Computed values

- magnesium chromate(VI) in Cmcm, #63: r2SCAN+rVV10 ΔEf -2.31 eV atom⁻¹ [lab value: MgCrO4 (phase not stated): formation enthalpy -321.1 kcal/mol (298 K)]
- V-Rh-Ir compound V2RhIr5 in P4/mmm, #123: r²SCAN magnetic moment per atom 0.00 Bohr magnetons per atom
- Zr6As2O in C2/m, #12, (2 0 -1) slab: PBEsol workfunction 3.52 eV
- Ti-Tc-Zn compound Ti3Tc2Zn in P4/mmm, #123: r2SCAN+rVV10 (remark: 29% if the elements aren't told apart) dominant facet family's share of the equilibrium crystal shape (ECS) area 23 %
- CdZn2Se3 in Cc: r2SCAN+rVV10 magnetic moment per atom 0.00 Bohr magnetons per atom
- ordered In0.5Ga1.5O3 in P-1, #2, missing O atom: the study of a defect (r2SCAN, against HSE06's band edges) O vacancy formation energy under O-poor conditions with the Fermi level at mid-gap -0.11 eV
- nickel manganese selenide Ni2MnSe3 in P2_1/m, #11: r2SCAN+rVV10 lowest energy change on exchanging the positions of two dissimilar atoms 0.63 eV
- Zr48Si15Bi in P1, #1, dilute solid solution of bismuth: r²SCAN enthalpy of solution of the dopant -1.15 eV, enthalpy of solution of the dopant at saturation 0.33 eV, volume change per dopant atom 13.9 Å³, solute-vacancy binding energy -0.01 eV
- niobium aluminum carbide Nb3AlC2 in P6_3/mmc, #194, (10-10) slab: the study of adsorption in BEEF-vdW (on RPBE's structures) standard deviation of the hydrogen adsorption energy over the BEEF-vdW ensemble 0.09 eV, BEEF-vdW uncertainty in the adsorption energy of OH 0.20 eV, BEEF-vdW error estimate for the adsorption energy of H relative to that of OH 0.13 eV
- Cu2SiTe3 in Imm2, #44: r2SCAN+rVV10 magnetic moment per atom 0.00 Bohr magnetons per atom
- MnP-type iridium monosilicide in Pnma, #62, neutral missing Ir atom, Ir-rich conditions: r²SCAN defect formation energy 1.77 eV
- Hf4BN2 in C2/m, #12, (0 0 1) slab: the study of adsorption in HSE06+D4 (starting from r2SCAN's structures) HSE06+D4 adsorption energy of hydrogen -1.585 eV